[r2SCAN] polar o-HfO2 with 6.25% of the cations replaced by Sc and 1.56% of the O sites left vacant as compensation, (001) film, in-plane biaxial strain +3%, a single quasi-random Hf30Sc2O63 configuration (remark: not checked against measurements): mean static dielectric constant at fixed strain = 26.4, static dielectric constant normal to the film at fixed strain = 27.7, orientationally averaged ε_∞ = 4.63, clamped static relative permittivity along a (long axis) = 20.4, static dielectric constant along b at fixed strain = 31.0, ε_cc(0) at fixed strain, c being the polar axis = 27.7
[r2SCAN] Cl_O defect in a-In-Ga-Zn-O with a cation ratio of In:Ga:Zn = 5:1:3, charge -1, as a chloride ion, with two electrons trapped near it, with Cl bonded to In at 2.48 Å, In at 2.65 Å, In at 2.78 Å (remark: a learned potential made the glass; in a larger cell the conduction band may take its electrons): highest local vibrational mode frequency of the defect (harmonic, frozen host) = 299 cm⁻¹, Bader charge of that Cl = -0.64 e
[rev-vdW-DF2] silylated amorphous SiO2 at coverages of 2.1 nm⁻² for OSi(CH3)3 and 2.1 nm⁻² for OH, band of the symmetric C-H stretch of CH3 bonded to Si (9 modes per cell), cell area 1.5 nm² (remark: not checked against measurements; one small patch, and a learned potential made the glass): IR intensity per cell from the dynamic dipole normal to the surface = 14 km/mol
[PBE0-D3(BJ)//ωB97X-D3(BJ)] dissociation of gaseous AlCl(AsH3) into AlCl and AsH3 (remark: not checked against measurements): BDE at 0 K = 0.14 eV